First-principles data

fourfold vacancy beside Si in polar HfO2 at Δμ(O) = −1.5 eV | HSE06 hybrid DFT | relaxation energy of the first electron 1.37 eV | optical depth of the first electron 3.25 eV | correlation energy U -0.380 eV
threefold vacancy beside Si and Al in ZrO2 at Δμ(O) = −3 eV | VASP (PBEsol, Makov-Payne) | relaxation energy of the first electron 1.38 eV | optical depth of the first electron 1.73 eV | correlation energy U -0.341 eV | binding energy 1.69 eV
neighboring N–Ga pair in Y₂O₃ with N in fourfold coordination at Δμ(O) = −3 eV | VASP (PBEsol, Makov-Payne) | relaxation energy of the first electron 1.27 eV | optical depth of the first electron 1.17 eV | correlation energy U -0.287 eV